Calculated properties

| Crystal | System | Theory | Mean Al-Cl bond length between added atoms and the substrate [Å] |
|---|---|---|---|
| fcc Al(111) with 3.6 × 10¹⁴ Cl atoms/cm², randomly deposited and annealed | configurational average (2 samples), supercell area A = 111 Å² | DFT-r2SCAN | 2.20 |